gaseous SiS2⁻, doublet, anion of: silicon disulfide | ωB97X-D3(BJ) | zero-point energy 0.092 eV
[Ga(H₂O)₆]^3+ + C₂H₂N₃^- <=> [Ga(C₂H₃N₃)(OH)(H₂O)₄]^2+ + H₂O (aqueous), ligand, in any protonation state: 1,2,4-triazole | PBE0-D3(BJ)/SMD//B3LYP-D4 with 12 explicit outer waters (remark: the same calculation in ωB97M-V/SMD missed its lab check; the method's mean absolute error on like measurements is 2.2 log units) | log10 K_assoc at T = 25 °C 8.8
SiH3(NMe2) adsorbed on bare bixbyite Y2O3(111), adsorbed as the whole molecule, 0.52 per square nanometre | RPBE-D3//r2SCAN+rVV10 (remark: not checked against measurements) | E_ads (negative for stable adsorption) -1.31 eV
InGaZnO4 (P2/m), vacancy of Zn, Ga and Zn ordered in rows, charge -1, spin 1/2, about Cs symmetry, nucleus: In with 6 O at 2.13 to 2.21 Å, 2.2 Å from the atom with the most spin | PBEsol on HSE06 geometries (remark: this charge is never the stable one; the isotropic part lacks core polarization) | isotropic hyperfine coupling constant a_iso for ¹¹⁵In -116 MHz | anisotropic ¹¹⁵In hyperfine interaction constant b (A∥ = a + 2b) -0.63 MHz
SiH3 adsorbed on Ru(0001) precovered with 7.9 O per nm², 1.02 nm² cell | rev-vdW-DF2 (remark: this method missed its lab check on clean surfaces) | formation energy ΔEf with respect to gaseous SiH₄ and H₂ -1.70 eV | change in adsorption energy relative to the clean surface (positive = weaker binding) 0.90 eV
thermal ALD of TiSi on Si-terminated TiSi(210) (axes b < c < a) from TiBr4, then SiH2Cl2, doses: 10 Pa for 2 s then 100 Pa for 10 s, with 5 s purges | a mean-field microkinetic model on r2SCAN+rVV10//rev-vdW-DF2 (worse than guessing on published processes) (remark: this model missed its lab check; no growth of TiSi; that may be false, as this functional puts deposition too far uphill) | net Si deposition per ALD cycle at 100 °C 0.00 atoms/nm² | net Ti deposition per ALD cycle at 100 °C 0.00 atoms/nm² | net Si deposition per ALD cycle at 200 °C 0.00 atoms/nm² | net Ti deposition per ALD cycle at 200 °C 0.00 atoms/nm² | net Si deposition per ALD cycle at 300 °C 0.00 atoms/nm² | net Ti deposition per ALD cycle at 300 °C 0.00 atoms/nm²
gaseous NiCl2(OH2), name: aquadichloronickel | B2GP-PLYP-D3(BJ)//ωB97X-D3(BJ) (remark: not checked against measurements) | first adiabatic ionization energy 10.19 eV | electron affinity at the fixed neutral geometry 2.50 eV | adiabatic electron affinity for forming the anion as weakly bound fragments 3.00 eV | vertical detachment energy of the anion (weakly bound fragments) 3.97 eV
the Σ5 (210)[001] symmetric tilt grain boundary in rock-salt ZrN | r²SCAN (remark: not checked against measurements) | grain boundary formation energy 1.931 J/m^2 | ΔV/A 1.07 angstrom